Calculated properties

1. VTeS<sub>2</sub> (P2/m): r2SCAN+rVV10 logarithmic derivative of the magnetic moment with respect to volume 2.27, bulk modulus B 23.1 GPa
2. TaCrIr<sub>2</sub> (P4/mmm): r2SCAN meta-GGA logarithmic derivative of the magnetic moment with respect to volume 1.06, bulk modulus B 269 GPa
3. CaZrRuO<sub>6</sub> (P-31c): r2SCAN meta-GGA logarithmic derivative of the magnetic moment with respect to volume 0.03, bulk modulus B 92.3 GPa
4. CuFe<sub>2</sub>O<sub>2</sub>(PO<sub>4</sub>)<sub>2</sub> (P2<sub>1</sub>/c): r2SCAN+U logarithmic derivative of the magnetic moment with respect to volume 0.13, bulk modulus B 86.3 GPa
5. Mn<sub>2</sub>PdAu<sub>3</sub> (Cmmm): r2SCAN meta-GGA logarithmic derivative of the magnetic moment with respect to volume 0.31, bulk modulus B 135 GPa
6. Y<sub>2</sub>CoIr<sub>3</sub> (R-3m): r2SCAN meta-GGA logarithmic derivative of the magnetic moment with respect to volume 1.18, bulk modulus B 182 GPa
7. RhPt<sub>9</sub>Sn<sub>2</sub> (P4/mmm): r2SCAN meta-GGA logarithmic derivative of the magnetic moment with respect to volume 2.52, bulk modulus B 229 GPa
8. Ca<sub>2</sub>YMg<sub>2</sub> (Cmmm): r2SCAN meta-GGA logarithmic derivative of the magnetic moment with respect to volume -0.89, bulk modulus B 24.8 GPa